DFT results

Al(acac)I2 adsorbed on Al/Rh-terminated RhAl(110), acac: acetylacetonate / rev-vdW-DF2 (remark: an adsorbate has partly split; some starts fell apart, so it may be short-lived) / C–O bond distance in the adsorbate 1.29 Å / longest Al-I bond length in the adsorbate 3.24 Å